First-principles data

At the r²SCAN+U level, CoCrWO6 in P4_2nm shows an average atomic basin volume of cobalt from Bader analysis of 7.3 Å³, an average atomic basin volume of chromium from Bader analysis of 7.6 Å³, an average atomic basin volume of tungsten from Bader analysis of 8.5 Å³ and an average atomic basin volume of oxygen from Bader analysis of 11.2 Å³.
According to r²SCAN, MgZrCu3 in Cmcm has an average atomic basin volume of magnesium from Bader analysis of 6.6 Å³, an average atomic basin volume of zirconium from Bader analysis of 14.5 Å³ and an average atomic basin volume of copper from Bader analysis of 18.6 Å³.
At the r²SCAN level, Fe9Rh3B4 in Pm shows an average atomic basin volume of iron from Bader analysis of 10.1 Å³, an average atomic basin volume of rhodium from Bader analysis of 14.9 Å³ and an average atomic basin volume of boron from Bader analysis of 8.2 Å³.
According to r²SCAN, LaYZn2Ge2 in P63/mmc has an average atomic basin volume of lanthanum from Bader analysis of 23.3 Å³, an average atomic basin volume of yttrium from Bader analysis of 16.0 Å³, an average atomic basin volume of zinc from Bader analysis of 18.3 Å³ and an average atomic basin volume of germanium from Bader analysis of 26.7 Å³.
According to r²SCAN+rVV10, Ba2EuI6 in P-62m has an average atomic basin volume of barium from Bader analysis of 28.6 Å³, an average atomic basin volume of europium from Bader analysis of 22.1 Å³ and an average atomic basin volume of iodine from Bader analysis of 45.7 Å³.
According to r²SCAN+rVV10, RbTlSe5 in Cm has an average atomic basin volume of rubidium from Bader analysis of 26.2 Å³, an average atomic basin volume of thallium from Bader analysis of 31.4 Å³ and an average atomic basin volume of selenium from Bader analysis of 29.0 Å³.
According to r²SCAN+U, LiNpO2(PO4) in P-1 has an average atomic basin volume of lithium from Bader analysis of 3.4 Å³, an average atomic basin volume of neptunium from Bader analysis of 14.9 Å³, an average atomic basin volume of phosphorus from Bader analysis of 2.8 Å³ and an average atomic basin volume of oxygen from Bader analysis of 16.3 Å³.
At the r²SCAN level, WPt6Au in P4/mmm shows an average atomic basin volume of tungsten from Bader analysis of 12.2 Å³, an average atomic basin volume of platinum from Bader analysis of 16.0 Å³ and an average atomic basin volume of gold from Bader analysis of 16.2 Å³.